Computed values

Task: estimate the CCSD(T)//ωB97X-D3(BJ) result for the ligand-exchange pathway from Si(CH₃)₄ + GeH₄ to SiH(CH₃)₃ + GeH₃CH₃ in the gas phase (remark: not checked against measurements; its basis overbinds saddles with such heavy atoms, so the barrier is probably too low).
Answer: enthalpic barrier at 298 K from infinitely separated reactants along the singlet reaction path 341.2 kJ/mol